* BaZnBe2(BO3)2F2 (P-3), absolute temperature 600 K: r²SCAN a-axis lattice thermal conductivity 3.6 W m⁻¹ K⁻¹, LTC along the b-axis 3.6 W m⁻¹ K⁻¹, κ_lat (c axis) 1.4 W m⁻¹ K⁻¹